With r²SCAN+U, we obtain for NiCr3O6 in P21 a computed band gap of 0.3 eV.

Calculations on Cr2Si in Pmmn (no spin) with r2SCAN yield a volume of 12 Å³/atom.